Computed values

| Formula | System | Method | Remark | Shortest O-La bond distance [Å] | Longest O–La bond length [Å] |
|---|---|---|---|---|---|
| hexagonal La2O3(0001) hydroxylated to 10.0 OH groups/nm² | surface O atom (bonded to 5 La; 3.3 Å below the adsorbate-free surface's top heavy atom) beside reacted F2 (split into 2 × F (on La)), θ = 0.83 nm⁻² | r2SCAN+rVV10 | one of several forms of this termination; the surface is metastable, as it has a lower form; other products may be lower | 2.42 | 3.07 |